- α-cristobalite SiO₂(101) surface with 4.9 single silanol groups per nm², C atom (in C3H7Cl2HfO; bonded to 3 H and C; one of 2 alike) of the adsorbed product of the step O-HfCl3* + iPrOH → O-HfCl2(OiPr)* + HCl (earlier: HfCl4 binds at O-H and loses Cl as HCl), θ = 0.61 nm⁻²: r2SCAN ΔSCF on r2SCAN+rVV10 geometries (remark: its lab check passed, but had no case like this; the product may have lower forms) C 1s core-electron binding energy (CEBE) from the adsorbate-free substrate's vacuum level on a scale anchored to one measured line 290.00 eV